crystal  space group  system  theory  remark  result
WOF<sub>4</sub>  I4  -  r²SCAN and r²SCAN+rVV10  signs depend on the cell's orientation  electrons' part of the Pockels coefficient (r33) 2.67 pm/V; electrons' part of the Pockels coefficient (r13) 0.73 pm/V; electrons' part of the Pockels coefficient (r51) 0.58 pm/V; electrons' part of the Pockels coefficient (r41) 0.00 pm/V
CaAsP  Pm  -  r2SCAN  -  rms displacement at 298 K (Ca, a) 0.101 Å; rms displacement at 298 K (Ca, b) 0.091 Å; rms displacement at 298 K (Ca, c) 0.104 Å; rms displacement at 298 K (As, a) 0.097 Å; rms displacement at 298 K (As, b) 0.086 Å; rms displacement at 298 K (As, c) 0.104 Å
BaMg2Hf2O7  I4/mmm  holes  r²SCAN + SOC  -  highest power factor over relaxation time (300 K) 13 ×10¹⁰ W/(m K² s); highest power factor over relaxation time (600 K) 26 ×10¹⁰ W/(m K² s); highest power factor over relaxation time (900 K) 40 ×10¹⁰ W/(m K² s)
ZrMnP  Pnma  -  r2SCAN  -  mean phonon frequency (Zr) 188 cm-1; mean phonon frequency (Mn) 216 cm-1; mean phonon frequency (P) 320 cm-1
HgZn2Te3  Cc  -  r²SCAN + SOC  The undoped crystal's own electrons and holes change the coefficient by 10 μV/K or more up to 10¹⁸ per cm³ at 900 K, and the second set's often at heavier doping and lower temperature too. Those values hang on the gap, and on giving electrons and holes the same relaxation time. r2SCAN usually makes a gap too narrow. HSE06 gives these bands a gap of 1.14 eV  undoped Seebeck coefficient (600 K) -432 μV/K; undoped Seebeck coefficient (900 K) -280 μV/K
AgFe<sub>2</sub>GaTe<sub>4</sub>  I-42m  -  r²SCAN+rVV10 and PBEsol+U  signs depend on the cell's orientation  piezoelectric strain coefficient (d14) 4.3 pC/N; piezoelectric strain coefficient (d36) 8.1 pC/N
δ1-LiZnPO<sub>4</sub>  -  hole transport  r²SCAN + SOC  -  Seebeck coefficient at 600 K (doping 1e+18 per cm³) 801 μV/K; Seebeck coefficient at 600 K (doping 1e+19 per cm³) 603 μV/K; Seebeck coefficient at 600 K (doping 1e+20 per cm³) 404 μV/K; Seebeck coefficient at 600 K (doping 1e+21 per cm³) 208 μV/K
Mg<sub>2</sub>ZnBN<sub>3</sub>  P6<sub>3</sub>/mmc  -  r2SCAN  -  nearest neighbours (B–N) 1.34 Å; nearest neighbours (Zn–N) 1.99 Å; nearest neighbours (Mg–N) 2.10 Å
MgAl<sub>2</sub>Si<sub>6</sub>O<sub>16</sub>  P1  -  r2SCAN  without LO-TO splitting  highest zone-center phonon frequency 1213 cm⁻¹
Ag2MgSiSe4  I-42m  -  r2SCAN  -  refractive indices for light polarised (across c) 2.454; refractive indices for light polarised (along c) 2.595
SrAs<sub>2</sub>O<sub>4</sub>  C2  -  r²SCAN and r²SCAN+rVV10  signs depend on the cell's orientation  ions' part of the Pockels coefficient (r22) -3.99 pm/V; ions' part of the Pockels coefficient (r32) 1.34 pm/V; ions' part of the Pockels coefficient (r12) 0.67 pm/V; ions' part of the Pockels coefficient (r61) 0.10 pm/V; ions' part of the Pockels coefficient (r52) -0.26 pm/V; ions' part of the Pockels coefficient (r43) 0.20 pm/V
Y<sub>2</sub>CdGe<sub>2</sub>  P4/mbm  -  r2SCAN  -  mean on site force constant (Y) 112 N/m; mean on site force constant (Cd) 53 N/m; mean on site force constant (Ge) 115 N/m
AgNiAlF6  P-31c  -  r²SCAN+U  -  energy above hull 36 meV/atom; density 4.35 g/cm³
ZrOSe  P2<sub>1</sub>3  -  r2SCAN  -  mean on site force constant (Zr) 240 N/m; mean on site force constant (O) 170 N/m; mean on site force constant (Se) 146 N/m
Hf<sub>2</sub>TiNi<sub>4</sub>Sb<sub>4</sub>  I-42m  -  HSE06 + SOC  -  undoped Seebeck coefficient with scattering by density of states (600 K) 100 μV/K; undoped Seebeck coefficient with scattering by density of states (900 K) 41 μV/K
V<sub>4</sub>Al<sub>23</sub>  P6<sub>3</sub>/mmc  at T = 300 K  r2SCAN  -  median free path (heat carriers) 33 nm; median speed (heat carriers) 4.2 km/s; median lifetime (heat carriers) 5.6 ps